[HSE06] Rb2CsKAg4S4 [C2/m], +2% biaxial strain in the (100) plane, other dimensions held: lowest zone-center optical phonon frequency (negative if imaginary) = 42.24 cm-1
[PBEsol] orthorhombic Ca₂PbTe₃ [No. 71]: ω_max(Γ) of the simulation cell = 189.2 cm-1
[r²SCAN] Ga5PAs2Sb2 [Imm2]: CBM effective mass = 0.05 m0
[LDA] Ga4Te3Se [Pm], +4.5% shear strain between [100] and [010]: lowest zone-center optical phonon frequency (negative if imaginary) = 46.99 cm-1
[PBEsol] rhombohedral Mg₃Zn₄O₇ [No. 160]: enthalpy of formation = -2.0 eV per atom
[r²SCAN] Ti4ZnCoN2 [Amm2], +2.4% biaxial strain in the (010) plane (remark: without LO-TO splitting): top zone-centre optical mode = 610 cm-1
[MACE-MPA-0 (machine-learned potential)] hexagonal Ba₂AgCuBi₂ [No. 187]: cell volume per atom = 32 Å^3/atom
[PBEsol] LaCN2Cl [P21/m]: enthalpy of formation = -1.3 eV per atom
[PBEsol] PdSe2 [P21/c], at 2 GPa: lowest zone-center optical phonon frequency (negative if imaginary) = 54.63 cm-1
[LDA] hexagonal PtAuAg₂ [No. 187]: density of states N(E) averaged over approximately EF ± 0.2 eV = 0.316 states/eV per atom, Fermi-surface average of vF = 9.852 10⁵ m/s
[PBEsol] Mo4Ir3Pt [Cmm2]: density of states N(E) averaged over approximately EF ± 0.2 eV = 0.559 states/eV per atom, Hill-averaged shear modulus GH = 193.9 GPa, VRH Young's modulus = 486.7 GPa, Hill-averaged Poisson ratio = 0.255, longitudinal acoustic velocity (polycrystalline average) = 5.990 km/s, transverse sound velocity vt of the polycrystalline aggregate = 3.435 km/s
[PBEsol] monoclinic ordered Mg₀.₂₅Cd₀.₅Zn₀.₂₅Se [No. 6]: enthalpy of formation = -0.7 eV per atom